Th2SeI2 (R-3m) | r²SCAN+D4 | G: 10 GPa | Young's modulus E: 27 GPa
CrPtAl (P6_3/mmc) | r2SCAN meta-GGA | bulk modulus: 158 GPa
TiV2C3 (P-3m1) | DFT (PBEsol) | smallest principal value of the phonon-limited resistivity tensor at 300 K: 36.84 μΩ-cm | ratio of the resistivity along the least conductive direction to that along the most conductive: 1.02 | phonon-limited electrical resistivity at 77 K from the Ziman formula: 2.53 μΩ-cm | phonon-limited TCR at 300 K: 0.449 % per K | Drude transport lifetime τ_tr at T = 300 K: 6.6 fs | plasma frequency (PBEsol): 4.47 eV
LiSrN (P4_2/mmc) | r²SCAN+rVV10 | bulk modulus: 59 GPa
Ca2UO5 (P2_1/c) | r2SCAN meta-GGA | G: 36 GPa | Young's modulus E: 97 GPa
Hf3ZrO8 (I-42m) | r2SCAN meta-GGA (remark: without LO-TO splitting) | top zone-centre optical mode: 718 1/cm
CaLa2In3 (P-3m1) | r²SCAN+rVV10 | formation energy per atom: -0.6 eV/atom
MgZrO3 (R-3), temperature: 300 | r2SCAN meta-GGA | lattice thermal conductivity along the most conductive direction at 300 K (r2SCAN): 9.26 W m-1 K-1 | Tr(κ_L)/3 of the isotopically pure material at 300 K (BTE, r2SCAN functional): 9.07 W m-1 K-1 | fractional four-phonon contribution to the inverse lifetime of heat-carrying phonons at 300 K from Boltzmann transport theory at the r2SCAN level: 4.5 % | phonon mean free path at 50% cumulative lattice thermal conductivity at 300 K (BTE, r2SCAN): 60.9 nm | a-axis lattice thermal conductivity at 300 K (r2SCAN, phonon BTE): 8.77 W m-1 K-1 | r2SCAN lattice thermal conductivity κ_L in the b direction at 300 K from the phonon Boltzmann equation: 8.77 W m-1 K-1
ZrTe5 (Cmcm) | r²SCAN+D4 | visible light transmission (VLT) at 10 nm film thickness: 49 % | spectral bandwidth of optical hyperbolicity: 0.00 eV | chroma C*: 10 | lightness index L*: 70 | CIE a*: 6 | yellowness (b*): 8
Li2CdGeTe4 (I-42m) | HSE06 hybrid DFT | average volume per atom: 31 Å³ per atom
Hg3Bi4Sb2 (P-1) | r²SCAN+rVV10 | ρ_calc: 10.11 g/cm³ | energy above the convex hull of competing phases: 56 meV atom⁻¹ | cohesive energy: 1.95 eV/atom | density of states at the Fermi level: 0.29 per eV per atom
Y3GaO (Cmcm) | r2SCAN meta-GGA | formation energy per atom: -1.6 eV/atom
Pb3GeO8 (Immm) | r²SCAN, quasi-harmonic to first order | thermal expansion coefficient along the c axis at 300 K calculated with r2SCAN: 9.0 ppm/°C
YPd3S4 (Pm-3n) | r2SCAN meta-GGA | Allen-Dynes logarithmic average frequency ω_ln calculated with the r2SCAN functional: 13.2 meV | clean-limit London penetration depth (r2SCAN): 98 nm | r2SCAN superconducting coherence length in the clean limit: 105 nm | r2SCAN superconducting gap anisotropy on the Fermi surface: 39 % | r2SCAN product λ⟨ω²⟩ of EPC constant and mean square phonon frequency: 242 meV²
AgZnGaTe3 (Cm) | r²SCAN+rVV10 | largest eigenvalue of κ_lat (r2SCAN, phonon BTE, T = 300 K): 3.46 W m-1 K-1
HgPd4Te3 (Imm2) | r2SCAN meta-GGA | ρ_calc: 9.87 g/cm³ | energy above the convex hull of competing phases: 26 meV atom⁻¹ | cohesive energy: 3.29 eV/atom | density of states at the Fermi level: 0.54 per eV per atom